crystal & space group & case & method & remark & result \\
\hline
a-InGaZnO4 (cooling rate 3 K/ps) & - & O atom (bonded to 3 In and 1 Ga; 2.53 Å from the defect) at an O vacancy holding one H (charge -1; as H on metal; the missing O was bonded to 2 Ga and 1 Zn; nearest metals Zn at 1.4 Å, Ga at 1.4 Å, Ga at 2.0 Å, Zn at 3.4 Å and Zn at 3.7 Å) & HSE06 on r²SCAN geometries & such values missed their lab check; a learned potential made the glass; it may ionize in a larger cell; metals trap two of the electrons, and in HSE06 such forms are almost never as stable as charge +1 & quadrupole coupling C_Q of ¹⁷O -1.63 MHz \\
zirconium disilicide & Cmcm, #63 & randomly located silicon vacancy defects (V_Si), 4% of Si sites, equivalent to 2.9 per 100 total lattice sites & PBEsol & - & root-mean-square displacement of the atoms from their lattice sites 0.06 Å; largest principal strain against the perfect crystal at equal volume (in any cell, uncertain by up to 2 points) 0.4 % \\
gas-phase ion-pair formation e⁻ + CuCp(NCMe) → Cu(NCMe)⁺ + Cp⁻ + e⁻ & - & NCMe: acetonitrile & ωB97M-V//ωB97X-D3(BJ) & not checked against measurements & thermochemical threshold energy at 0 K 7.03 eV \\
butanal adsorbed on dried amorphous SiO2, with strained, exposed Si and 1.4 free OH per nm² & - & non-dissociative adsorption, θ = 0.69 nm⁻² & r²SCAN+rVV10 & this method missed its lab check; one small patch, and a learned potential made the glass; the surface is metastable, as it has a lower form; at best metastable, as a reacted form is lower in r2SCAN+rVV10 & adsorption energy (negative if bound) -1.30 eV \\
F_O in amorphous In-Ga-Zn-O (In:Ga:Zn = 1:1:2) & - & on O site, pre-defect bond distances 1.97 Å to Zn and 2.12/2.17/2.30 Å to In & HSE06 (relaxed in HSE06) & a learned potential made the glass; not checked against measurements; one site in one model & reaction energy of filling the O vacancy (negative if favourable) (from ½F2, charge 0 when empty and +1 when filled, Fermi level at the conduction band minimum) -3.86 eV; reaction energy of filling the O vacancy (negative if favourable) (from ½F2, charge +2 when empty and +1 when filled, Fermi level at the conduction band minimum) -3.75 eV \\
SiCl adsorbed on Ru/Si-terminated CsCl-type RuSi(110) & - & - & rev-vdW-DF2 & - & net Bader charge on the adsorbate 0.44 e; work function change on adsorption (one adsorbate per 0.97 nm²) -0.07 eV; highest harmonic wavenumber of the adsorbate 591 cm-1 \\
gaseous SiClBrI & - & name: bromochloroiodosilyl radical & B2GP-PLYP-D3(BJ)//ωB97X-D3(BJ) & - & adiabatic ionization energy 7.49 eV \\
the reaction CH3CHCH3* → CH3CCH3* + H* on Si-terminated NiSi2(111) & - & - & r²SCAN+rVV10//rev-vdW-DF2 & the same calculation in rev-vdW-DF2 missed its lab check & activation barrier from the adsorbed reactant 1.88 eV \\